DFT results

## AgSn2Sb [R-3m], Ge substituting for Sn, 1 in 14
PBEsol results
density of electronic states g(E) within roughly 0.4 eV on either side of the Fermi level: 0.441 states/eV per atom

## Zr₆AuSn [Pm3̄], Cd dopant on a Sn site, 1-in-4 replacement
AM05 results
remark: doubtful: it includes the strain energy of another functional's geometry
substitution energy E_sub: 1.2 eV

## SbAs2Se6 [C2/c]
PBEsol results
atomic volume: 24 Å³/atom

## FePt₄Ni₃ [I4/mmm], neutral Pt-on-Fe antisite, 32-atom supercell, referenced to the pure elements
SOGGA results
remark: doubtful: it includes the strain energy of another functional's geometry
ΔEf: 0.6 eV

## CsRbAu₂ [Amm2]
HSE06 results
theoretical electronic band gap: 0.3 eV

## RuSb(0 1 0) surface [Pnma], 7.6 Å thick film
r2SCAN results
density of electronic states g(E) within roughly 0.4 eV on either side of the Fermi level: 0.993 states/eV per atom

## SnPb5O8 [P2/m]
PBEsol results
E_f: -1.2 eV per atom

## La₃YSi₄ [Amm2]
PBEsol results
density of electronic states g(E) within roughly 0.4 eV on either side of the Fermi level: 0.683 states/eV per atom
Voigt–Reuss–Hill shear modulus: 51.06 GPa
Young's modulus (Voigt–Reuss–Hill average): 125.2 GPa
maximum zone-centre vibrational frequency of the computational cell: 364.8 cm-1
energy of mixing ΔE_mix (reference states: LaSi and YSi, both in space group Cmcm): 8.010 meV atom⁻¹
isotropic Poisson ratio (VRH): 0.226